Computed values

crystal  symmetry  functional  remark  D(E) averaged from about 0.2 eV below to about 0.2 eV above EF [states/eV per atom]
CdSnHg2Se4  Pmmm  r2SCAN  doubtful: the k-mesh, or the interpolation on it, may be too coarse  0.177